## CoCuAs2P2 in P-1, m/n superlattice, m = 2, n = 2
PBE results
mean distance from P to its 4 nearest neighbours: 2.279 Å